a-InGaZnO (In:Ga:Zn = 3:1:1), In atom (with a share of the trapped electrons; neighbours O at 2.19, 2.19, 2.20 and 2.37 Å; nearest metal In at 2.85 Å; 2.05 Å from the defect) at an O vacancy (charge 0; the missing O was bonded to 4 In; nearest metals In at 1.9 Å, In at 2.0 Å, In at 2.6 Å, In at 2.6 Å and In at 3.6 Å)
functional: r2SCAN meta-GGA
remark: such values missed their lab check, which had only other elements; a learned potential made the glass
C_Q(¹¹⁵In): -267 MHz
electric field gradient asymmetry parameter: 0.59